Simulation summary

Cr3O8Sn (C2/m, no. 12) (pressure: 9 GPa) was studied in HSE03, where its largest spin moment on one atom equals 2.169 μB.
CuF8FeNa4 (I4/mcm, no. 140) was studied in PBE+U, where its largest spin moment on one atom equals 3.800 μB.
Nb4NiSi (P4/mcc, no. 124) was studied in DFT (PBE), where its largest spin moment on one atom equals 0.000 μB.
Within DFT (PBE), Ni5Au8Cu2 (Immm) is found to have a largest spin moment on one atom of 0.180 μB.
Within DFT (r2SCAN), BaO15Sr4V5 (P4/mmm, no. 123) is found to have a largest spin moment on one atom of 1.180 μB.
Within PBE+U, V5MnO9F3 (Amm2) is found to have a largest spin moment on one atom of 4.520 μB.
S3SeVW (P3m1, no. 156) was studied in hybrid DFT (HSE06), where its largest spin moment on one atom equals 1.012 μB.
Cl6EuRb4 (R-3c, no. 167) was studied in PBE+U, where its largest spin moment on one atom equals 6.740 μB.
Within DFT (r2SCAN), Ba2CrO6Te (R-3m, no. 166) is found to have a largest spin moment on one atom of 2.870 μB.
CdCl2-type Cl2Co (R-3m, no. 166) (under uniaxial strain of +1.6% in the [11-20] direction) was studied in vdW-DF-C09, where its largest spin moment on one atom equals 2.464 μB, its energy relative to the unstrained cell equals -0.099 meV/atom and its uniaxial stress, positive in tension equals 0.074 GPa. In experiments on unstrained Cl2Co (rhombohedral, R-3m), the ordered moment is 3.1 μB (for Co, neutron diffraction).
calcite-type CCoO3 (under uniaxial strain of -1.5% in the [0001] direction) was studied in DFT (PBEsol), where its largest spin moment on one atom equals 2.497 μB.
trirutile CoO6Ta2 was studied in DFT (r2SCAN), where its largest spin moment on one atom equals 2.700 μB.
Al5CoNi2Ru (Pmm2, no. 25) (pressure: 16 GPa) was studied in DFT (r2SCAN) (remark: doubtful), where its largest spin moment on one atom equals 1.540 μB.
Within PBE+U, F6MnTl2 (P42/mnm, no. 136) is found to have a largest spin moment on one atom of 4.470 μB.
Li4Mn3O12Sc3 (F222, no. 22) was studied in DFT (r2SCAN), where its largest spin moment on one atom equals 3.460 μB.
Within mBJ, MnRb2Te2 (Ibam, no. 72) (ε_biax = -2.25% in the (001) plane) is found to have a largest spin moment on one atom of 4.315 μB.
Cr6NaO13Ti2 (R-3, no. 148) was studied in DFT (r2SCAN), where its largest spin moment on one atom equals 3.040 μB.
Within DFT (r2SCAN), K2VSi2O7 (C2/c) is found to have a largest spin moment on one atom of 1.000 μB.
Within PBEsol+U, MnO3V (R-3, no. 148) (pressure: 6 GPa) is found to have a largest spin moment on one atom of 4.308 μB.
Within DFT (PBEsol), Ca2MnO6V (P4/mmm, no. 123) (remark: doubtful) is found to have a largest spin moment on one atom of 2.854 μB.
Within DFT (r2SCAN), Ca3MnO4 (C2/m) is found to have a largest spin moment on one atom of 4.515 μB.
VSe (Cmcm) was studied in DFT (PBEsol), where its largest spin moment on one atom equals 2.081 μB.
Gd2NiP2Pt (Pmc21, no. 26) was studied in PBE+U, where its largest spin moment on one atom equals 6.920 μB.
O8Ti3V (C2/m, no. 12) was studied in DFT (r2SCAN), where its largest spin moment on one atom equals 0.931 μB.
Within DFT (r2SCAN), Ge2NiO7Pb2 (P21212, no. 18) is found to have a largest spin moment on one atom of 1.690 μB.
Mn4Ni3O12Y (Im-3, no. 204) was studied in DFT (r2SCAN), where its largest spin moment on one atom equals 3.110 μB.
BiCr3F12 (Im-3m, no. 229) was studied in DFT (r2SCAN), where its largest spin moment on one atom equals 2.870 μB.
CrF6LiPd (P-31c, no. 163) was studied in DFT (r2SCAN), where its largest spin moment on one atom equals 2.810 μB.
Within DFT (r2SCAN), VNiSb (F-43m) is found to have a largest spin moment on one atom of 2.022 μB.
Within WC, MnO2Zn (Pmc21, no. 26) is found to have a largest spin moment on one atom of 4.216 μB.
Within PBE+U, GdIn4Pt (Pmma, no. 51) is found to have a largest spin moment on one atom of 6.960 μB.
Within DFT (r2SCAN), Ca3O6PtV (R-3c, no. 167) is found to have a largest spin moment on one atom of 2.520 μB.